Calculated properties

ZnTa2O6 (C2) (+2.4% biaxial strain in the (001) plane, other dimensions held) was studied in GGA-PBEsol, where its mean electron mass equals 1.12 m_e.
Within GAM, Cs2AuBi (Cmcm) is found to have a mean electron mass of 0.19 m_e.
Within rVV10, C₁₀H₈N₂S (P1̄, triclinic) (at 1.5 GPa) is found to have a mean electron mass of 2.40 m_e.
Within MN12-L, Cu4HF3 (Pm-3m) is found to have a mean electron mass of 0.58 m_e.
Within MGGAC, AgBi₃O₆ (P2/m, monoclinic) (remark: doubtful) is found to have a mean electron mass of 2.20 m_e.
Within WC, Sr₃Mg₂Li₂As₄ (P3̄m1, trigonal) is found to have a mean electron mass of 0.35 m_e.
SrZn7O8 (P3m1) (on the lattice of CaZn7O8) was studied in GGA-PBEsol, where its mean electron mass equals 0.17 m_e.
Within rev-vdW-DF2, Sb₄S₃Te₃ (Cm, monoclinic) is found to have a mean electron mass of 0.28 m_e.
Within r²SCAN, Mg₃ZnCd₂S₄Se₂ (P1, triclinic) is found to have a mean electron mass of 0.22 m_e.
C₅H₈Te₃ (C2/c, monoclinic) (at 2 GPa) was studied in r2SCAN+D3(BJ), where its mean electron mass equals 0.65 m_e.
Within AK13, PbBi₂S₄ (R3̄m, rhombohedral) is found to have a mean electron mass of 0.37 m_e.
phenacite-type Ge₃N₄ (+2% biaxial strain in the (11-20) plane) was studied in HSE, where its mean electron mass equals 0.26 m_e.
ZrMo₂O₈ (C2/m, monoclinic) (-1.6% uniaxial strain along [001]) was studied in rev-vdW-DF2, where its mean electron mass equals 1.00 m_e.
Within DFT-LDA, GeBi4STe6 (P-3m1) is found to have a mean electron mass of 0.20 m_e.
Within DFT-LDA, PtN2 (Pa-3) (-0.8% biaxial strain in the (001) plane) is found to have a mean electron mass of 0.56 m_e.
LuVPO (Pmma) was studied in r2SCAN+D3(BJ) (remark: doubtful), where its mean electron mass equals 0.83 m_e.